crystal	space group	theory	result
Co2ZrAl	Fm-3m, #225	r2SCAN meta-GGA	density ρ 6.98 g cm⁻³; formation energy ΔEcp relative to the most competing phases -86 meV/atom; energy of cohesion 5.20 eV/atom; N(EF) 0.24 per eV per atom
Zr5Si3O	P63/mcm, #193	r2SCAN meta-GGA	density ρ 6.10 g cm⁻³; formation energy ΔEcp relative to the most competing phases 7 meV/atom; energy of cohesion 6.42 eV/atom; N(EF) 0.45 per eV per atom
LuB3	Pmma	r2SCAN meta-GGA	density ρ 8.60 g cm⁻³; formation energy ΔEcp relative to the most competing phases 71 meV/atom; energy of cohesion 6.32 eV/atom; N(EF) 0.16 per eV per atom
NaPaN2	I41/amd	r2SCAN meta-GGA	density ρ 7.88 g cm⁻³; energy of cohesion 5.66 eV/atom
Pa2HfSiN2	Pmmn, #59	r2SCAN meta-GGA	density ρ 12.31 g cm⁻³; formation energy ΔEcp relative to the most competing phases 38 meV/atom; energy of cohesion 7.00 eV/atom; N(EF) 0.48 per eV per atom
HoB3	Pmc21, #26	r2SCAN meta-GGA	density ρ 7.57 g cm⁻³; formation energy ΔEcp relative to the most competing phases 53 meV/atom; N(EF) 0.14 per eV per atom
MgHf2Ti2Hg4B4	P-3m1	GGA-PBEsol	density ρ 11.29 g cm⁻³; formation energy ΔEcp relative to the most competing phases 19 meV/atom; N(EF) 0.33 per eV per atom
YNi2Si2	Pbcm, #57	r2SCAN meta-GGA	density ρ 6.09 g cm⁻³; formation energy ΔEcp relative to the most competing phases 215 meV/atom; energy of cohesion 5.21 eV/atom; N(EF) 0.52 per eV per atom